DFT results

Calculations on a nanosheet of BiSb$_{5}$Te$_{9}$ (#8) (thickness of 2 layers) with HSEsol yield a theoretical smallest direct gap of 0.742 eV.
Calculations on the InGaAlAs$_{3}$ (010) surface (#44) (10.4 Å slab) with PBE0@PBE yield a theoretical smallest direct gap of 2.220 eV.